Computed values

Task: estimate the LDA result for a 2:1 CN:As mixed monolayer on the carbon face of cubic (3C) SiC(111) strained by +2.5% (remark: counted from the hydrogen-terminated face).
Answer: change in surface stress (Δf) -6.49 N/m